DFT results

Calculations on the (0001) surface of Au6GeBi2 (P-3m1) (17.4 Å film) with HSE03 (remark: doubtful: it includes the strain energy of another functional's geometry) yield a surface formation energy of 0.6 J m⁻². With HISS, we obtain for the (110) surface plane of CoKRb2H6 (Fm-3m, no. 225) (5.9 Å film) a calculated Eg^dir of 3.659 eV.